Crystal; Space group; System; Method; Remark; Result
hydroxylated monoclinic HfO2(001), with 7.6 bridging OH per nm², then modified (OH replaced by Br: 0.9 per nm²); -; recoil ejection of HfBr from the surface, HfBr given 17.0 eV along the outward surface normal as one unit, bound by 6 Hf-O bonds, Hf 2.44 Å beneath the top atom, 1.06 nm² cell, T = 0 K, one MD run, leaving fragment counted as the kicked atoms and any ligands that stayed on them, without those that detached; r2SCAN molecular dynamics; may be off, as the trajectory didn't conserve energy well; "restoring (binding) force on the ejecting fragment at 14.8 fs 5.39 eV/Å; restoring (binding) force on the ejecting fragment at 31.3 fs 4.31 eV/Å; restoring (binding) force on the ejecting fragment at 47.8 fs 4.37 eV/Å; restoring (binding) force on the ejecting fragment at 65.8 fs 4.29 eV/Å; restoring (binding) force on the ejecting fragment at 88.3 fs 5.72 eV/Å; restoring (binding) force on the ejecting fragment at 115.3 fs 3.35 eV/Å"
β-Ga2O3; C2/m; Be on Ga's site next to interstitial Li, charge +1, spin 1/2, on the Ga site with 4 O at a mean 1.84 Å, about Cs symmetry, nucleus: Ga with 6 O at 1.91 to 2.08 Å, 2.08 Å from the atom with the most spin, mean of 2 alike; hybrid DFT (HSE06); the isotropic part lacks core polarization; "⁶⁹Ga A-tensor eigenvalue of least magnitude -51.9 MHz; ⁶⁹Ga principal hyperfine coupling constant (second largest in magnitude) -52.8 MHz; largest-magnitude principal value of the ⁶⁹Ga hyperfine tensor -53.7 MHz"